DFT results

## amorphous InGaZnO4 of low density (4.75 g/cm³), O atom (bonded to 3 In; 3.19 Å from the defect) at an O vacancy holding one H (charge +1; as H on metal; the missing O was bonded to 2 In and 1 Ga; nearest metals Ga at 1.8 Å, In at 2.3 Å, In at 2.7 Å, Zn at 3.2 Å and In at 3.5 Å)
HSE06 on r²SCAN geometries results
remark: such values missed their lab check; a learned potential made the glass
quadrupole coupling C_Q of ¹⁷O: 4.58 MHz